First-principles data

Crystal & Case & Theory & Remark & Saddle-point distance R(B···O) of the bond formed in the reaction [angstrom] & TS bond length of the scissile O-H bond [angstrom] & TS bond length of the scissile B-Cl bond [angstrom] \\
\hline
low-cristobalite SiO₂(101) carrying 4.9 single (Q³) SiOH groups per 100 Å² & reaction O-H* + BCl3 + pyridine → O-BCl2* + pyridine·HCl (first ligand exchange), 1.63 nm² cell & r2SCAN+rVV10 & the saddle covers only a later part of the step & 1.35 & 4.54 & 2.36 \\